rev-vdW-DF2 predicts that 2L GaSe (parallel, AbbA BccB → AbbA CaaC midpoint) (P = 1 GPa along the layer normal, ABC notation starting at the bottom, uppercase for anion sites) (remark: not checked against measurements; sensitive to the choice of valence shells) has an energy (enthalpy) relative to AbbA BccB stacking of 23.47 meV per unit cell and a vdW gap d_vdW (atomic plane to atomic plane) of 3.152 Å.